Calculated properties

At the HISS level, an O vacancy with added 2 H near the interface of amorphous Al2O3 on amorphous InGaZn4O7 (2.2 Å into the amorphous InGaZn4O7 from interface 1) (remark: one site in one model; shallow levels aren't counted; the passivant doesn't stay bonded at the defect; includes a wider rearrangement of the stack) shows a most stable defect charge state with the Fermi energy at the amorphous InGaZn₄O₇ valence-band edge of 4 e and a stable charge state with the Fermi level at the conduction band minimum of a-InGaZn₄O₇ of 0.00 e.